Computed values

compound; case; functional; remark; result
amorphous InGaZnO4 with an areal OH density of 6.9 groups/nm²; "reaction O-AlMe2* + H2O → O-AlMe(OH)* + CH4 (co-reactant's ligand exchange; following O-H* + AlMe3 → O-AlMe2* + CH4; the grafted Al is bonded to one O and one OH of the surface), lateral cell area of 1.16 nm²"; transition-state theory on HSE06-D3(BJ)//r2SCAN+rVV10; "r2SCAN+rVV10 missed its lab check on barriers; one patch of a glass that a learned potential made; other bonds change too; the barrier may be largely the molecule's release from another site"; "log10 of the number of barrier crossings per second per free site from the gas at 1 Torr, 100 °C -0.6; log10 of the number of barrier crossings per second per free site from the gas at 1 Torr, 200 °C -0.2; log10 of the number of barrier crossings per second per free site from the gas at 1 Torr, 300 °C 0.0; log10 of the number of barrier crossings per second per free site from the gas at 1 Torr, 400 °C 0.2; log10 of the rate constant in s⁻¹ from the adsorbed state at 100 °C 1.4; log10 of the rate constant in s⁻¹ from the adsorbed state at 200 °C 3.7"
gas-phase dissociative ionization e⁻ + nPrNH2 → C2H5⁺ + CH2NH2 + 2 e⁻; parent molecule: propylamine; CCSD(T)//ωB97X-D3(BJ); -; thermochemical threshold at 0 K 11.54 eV
Si(111), with one H on each top Si atom; band of the bend of SiH bonded to three Si (18 modes per cell), 1.2 nm² cell; r2SCAN+rVV10; "not checked against measurements; this method's intensities are noisy on Si and Ge, and weak ones by twofold or more"; IR intensity per cell with the field normal to the surface 0.1 km/mol
amorphous mixed oxide of indium, gallium and zinc in the atomic proportions 1:1:4; "O atom (bonded to 2 Ga and 1 Zn; 2.85 Å from the defect) at interstitial H (charge -1; as a hydroxyl; nearest metals Zn at 2.4 Å, Zn at 2.6 Å, Zn at 2.6 Å, Ga at 2.7 Å and In at 2.7 Å)"; HSE06 on r2SCAN geometries; "such values missed their lab check; a learned potential made the glass; the structure isn't a minimum in HSE06; it may ionize in a larger cell; metals trap two of the electrons, and in HSE06 such forms are almost never as stable as charge +1"; ¹⁷O quadrupolar coupling constant C_Q 4.58 MHz
wurtzite Al0.75Sc0.25N doped with 8.33% B on the cation sites; (0001) film, ε_xx = ε_yy = -1%, single SQS cell (Al32Sc12B4N48); r2SCAN+rVV10; this method missed its lab check; "ordinary component of the high-frequency dielectric tensor, E ⊥ c 4.89; ε∞ (E ∥ c) 5.08"
a-SiO2 slab with 4.1 surface OH per nm²; "reaction O-H* + Ru(EtCp)2 → O-Ru(EtCp)* + EtCpH (Ru(EtCp)2 = bis(ethylcyclopentadienyl)ruthenium) at a full inhibitor layer of methanesulfonic acid (bound by MeSO3H + OH* → CH3SO3* + H2O; 3.4 per nm²), less one molecule per cell,, slab cell with a surface area of 1.45 nm²"; ωB97M-V//r2SCAN+rVV10; "not checked against measurements; from a constrained structure, not a true saddle; one patch of a glass that a learned potential made; the slab has a lower form"; "TS energy relative to separated reactants 2.21 eV; E_TS − E_IS, with the adsorbed state as initial state (IS) 3.18 eV"
Al(C2H5)2* dissociation into Al(C2H5)* and C2H5* on the Al/Rh-terminated RhAl(110) surface; -; RPBE//rev-vdW-DF2; -; activation energy from the adsorbed reactant 0.22 eV
PF3 adsorbed on Mo(110) precovered with 4.6 N per nm²; 1.75 nm² cell; RPBE//rev-vdW-DF2; "the same calculation in rev-vdW-DF2 missed its lab check on clean surfaces; the search may have missed a lower arrangement of the layer; the clean surface's cell may differ in width"; adsorption energy relative to that on the clean surface (positive = destabilized) -0.12 eV